Task: estimate the PBE0 result for a sulfur atom occupying an oxygen lattice site (next to 2 Si) in K2NiF4-type Ca$_{2}$SiO$_{4}$ in I4/mmm (1/20 substitution).
Answer: calculated widest gap in the density of states around E$_{F}$ 6.065 eV and calculated energy separation between the highest filled and lowest empty states 6.065 eV